HSE06 gives Nb$_{2}$InC [R-3m] (remark: doubtful: it includes the strain energy of another functional's geometry) a ΔE$_{f}$ of -0.52 eV atom⁻¹. PBEsol predicts that Mg$_{4}$Al$_{3}$GaAs$_{4}$O$_{4}$ [P1] has a largest normal-mode wavenumber at the simulation cell's Brillouin-zone center of 590.8 1/cm, a ΔH$_{mix}$ relative to MgGaAsO (Pca21) and MgAlAsO (Pca21) of 0.614 meV/atom and a reciprocal of the direction-averaged inverse hole effective mass of 1.056 m_e.